DFT results

With PBEsol ΔSCF on r2SCAN+rVV10 geometries, we obtain for an F atom (in F4Ta; bonded to Ta; one of 2 alike) of reacted TaF5 (split into F4Ta (on Hf and O) and F (on Hf)) on bare, unpassivated (-111) surface of the monoclinic polymorph of HfO2 (adsorption density 0.76 nm⁻²) (remark: its lab check passed, but had no case like this; other products may be lower) a F 1s BE (vs. E_vac of the adsorbate-free surface, one-point calibration to experiment) of 690.00 eV.